First-principles data

compound; case; theory; remark; onset of the O K-edge absorption (where the cross-section reaches 0.25 Mb) [eV]; centroid of the O K-edge absorption (over 528 to 548 eV) [eV]; peak energy of the O K-edge absorption (1st of 2 peaks) [eV]; peak energy of the O K-edge absorption (2nd of 2 peaks) [eV]
amorphous ternary oxide containing indium and gallium in a mole ratio of 3 to 1; O atom (neighbours In at 2.03 Å (which has 5 O), In at 2.10 Å (6 O), In at 2.10 Å (6 O)), defect-free, quenched sample 4, 1 eV broadening, energy scale calibrated to ZnO's measured peak; r²SCAN with a full core hole; "such values missed their lab check; a learned potential made the glass"; 531.44; 537.99; 533.2; 537.5